A S(Te)^0 center (site 2 of 2) in orthorhombic TeS in P2_12_12_1 (32-atom cell, S-rich) was studied in HSE06+D3(BJ) (remark: doubtful: it includes the strain energy of another functional's geometry), where its formation energy equals -0.12 eV.
A V(Pt)^0 center (site 3 of 4) in tetragonal Ta2Pt9Ag in P4/mmm (24-atom cell) was studied in DFT (r2SCAN), where its density of states within about 0.4 eV of the Fermi level equals 0.428 states/eV per atom.
Within DFT (r2SCAN), the (11-20) surface of MgYPt4Al2 in R-3m (6.4 Å film) is found to have a density of states within about 0.2 eV of the Fermi level of 0.522 states/eV per atom.
Within DFT (r2SCAN), CrIr4 in I4/m is found to have a density of states within about 0.2 eV of the Fermi level of 0.906 states/eV per atom.
Within DFT (PBEsol), an As(Ta) center in fergusonite LuTaO4 in C2/c (1 in 4) is found to have a substitution energy of 5.52 eV.
Within DFT (PBEsol), triclinic Ba6FeCoC8 in P-1 is found to have a net magnetic moment of 0.07 μB per atom.
Within r²SCAN+D3(BJ)+SOC, the rhombohedral GaGeSb (10-11) surface in R-3m (14.5 Å film) is found to have a work function of 4.61 eV.
A Sb(Te) center in trigonal SnMoSe3Te in P3m1 (1 in 4) was studied in hybrid DFT (HSE06), where its density of states within about 0.4 eV of the Fermi level equals 0.188 states/eV per atom.